Calculated properties

hexagonal Mn3Ga
functional: r2SCAN, by a search for non-collinear orders
net moment with spins free to turn: 0.00 μB per formula unit

spinel Cu2GeO4 [I41/amd, #141]
functional: r2SCAN+U, by a search for non-collinear orders
net moment with spins free to turn: 0.00 μB per formula unit

Mn4C [Pm-3m]
functional: r2SCAN, by a search for non-collinear orders
net moment with spins free to turn: 3.06 μB per formula unit

Fe2 O5 P1 [I41md, #109]
functional: r2SCAN+U, by a search for non-collinear orders
net moment with spins free to turn: 0.00 μB per formula unit

Fe3 O6 Rh1 [Pna21, #33]
functional: r2SCAN+U, by a search for non-collinear orders
net moment with spins free to turn: 1.51 μB per formula unit

Ba1 O6 [C2/c, #15]
functional: r2SCAN, by a search for non-collinear orders
net moment with spins free to turn: 4.00 μB per formula unit

B1 Cu3 O5 [P21/c, #14]
functional: r2SCAN+U, by a search for non-collinear orders
net moment with spins free to turn: 0.00 μB per formula unit

copper(I) ferrite [Pca21, #29]
functional: r2SCAN+U, by a search for non-collinear orders
net moment with spins free to turn: 0.00 μB per formula unit